Benchmark for RhPSe (P213)

Lattice constant a
- calculated, HSE06: 5.781 Å
- calculated, r²SCAN: 5.825 Å
- experiment: 5.795 Å (pyrite type, 298 K, ordered)

Density
- calculated, HSE06: 7.294 g/cm³
- calculated, r²SCAN: 7.15 g/cm³
- calculated, r²SCANh: 7.23 g/cm³
- calculated, r²SCAN+rVV10: 7.21 g/cm³
- experiment: 7.26 g/cm³ (pyrite type, 298 K, ordered, X-ray density)